Within HSE06, V2TiS4Se2 (P3m1) (fixed V2CrS4Se2 cell) is found to have a net magnetic moment of 0.2 μB/atom.
Within r²SCAN, PtNi (Pmmn) (+2% [001] uniaxial strain) is found to have a net magnetic moment of 0.6 μB/atom. In the lab, unstrained PtNi (disordered, Fm-3m) shows a saturation moment per atom of 0.25 μB (disordered, vibrating sample magnetometer).
CuMoO4 (copper molybdate) (P4/nbm) was studied in PBEsol, where its net magnetic moment equals 0.2 μB/atom.
FePd2Zn (I4/mmm) (parallel magnetic moments) was studied in r²SCAN, where its net magnetic moment equals 0.9 μB/atom.